[r²SCAN] Hf8RuTe6 in Pmmn, (001) surface: work function Φ = 3.6 eV
[r²SCAN] Fe5Ir4 in I4/mmm: formation energy = -0.1 eV per atom